Simulation summary

Crystal, Symmetry, lab value, Theory, Remark, Calculated Eg^dir [eV]
rhombohedral lanthanum gallate, -, "LaGaO3 (orthorhombic perovskite, Pnma): band gap = 4.4 eV", HSE06, -, 5.60
TlInF6, R-3, -, HSE06, -, 4.75
monoclinic InTlBr4Cl2, "C2/m, #12", -, HSE06, -, 2.73
monoclinic neodymium orthophosphate, -, -, HSE06, 4f levels left out, 7.54